First-principles data

NiTeSe4 (space group P-1) was studied in rVV10, where its minimum optical phonon frequency ω_min at the Γ point (imaginary modes negative) equals 62.36 cm⁻¹. Within r²SCAN, LuTaSe4 (space group P2/c) is found to have a minimum optical phonon frequency ω_min at the Γ point (imaginary modes negative) of 51.68 cm⁻¹. Ca3Al2As4 (calcium aluminum arsenide) (space group C2/c, No. 15) (+2.4% biaxial strain in the (010) plane) was studied in r²SCAN, where its minimum optical phonon frequency ω_min at the Γ point (imaginary modes negative) equals 53.69 cm⁻¹. B4MoSi (space group Immm, No. 71) was studied in PET-OMat-S (machine-learned potential), where its minimum optical phonon frequency ω_min at the Γ point (imaginary modes negative) equals -144.3 cm⁻¹.